Simulation summary

crystal  symmetry  functional  ΔE_f [eV/atom]
B2Al4N3As3  P3m1  vdW-DF2  -0.35
Ca3ZnO4  I4/mmm  vdW-DF  -2.82